Calculated properties

At the HSE06 hybrid DFT level, near-interface oxygen vacancy in a-Al₂O₃/a-InGaZnO₄ (a-Al₂O₃ side, 2.0 Å from interface 2, site with 2 Al nearest neighbors) (remark: one site in one model; one charge is only metastable; this method missed its lab check) shows a defect level (+1/0) above E_V of a-InGaZnO₄ of 2.88 eV, a CTL (+1/0) depth below the a-InGaZnO₄ CBM of -0.25 eV, a defect level (+1/0) above E_V of a-Al₂O₃ of 2.68 eV and a CTL (+1/0) depth below the a-Al₂O₃ CBM of 2.76 eV.